{"formula": "PaF5 (protactinium pentafluoride)", "sg": "I4/m", "xc": "HSE", "theoretical band gap [eV]": 6.6}
{"formula": "Sr2CoGa3", "sg": "P63/mmc", "xc": "r²SCAN", "theoretical band gap [eV]": 0.0}
{"formula": "K2AsP2", "sg": "Fmmm", "xc": "HSE", "theoretical band gap [eV]": 1.1}
{"formula": "KPdPaS3", "sg": "Cmcm", "xc": "HSE", "theoretical band gap [eV]": 1.6}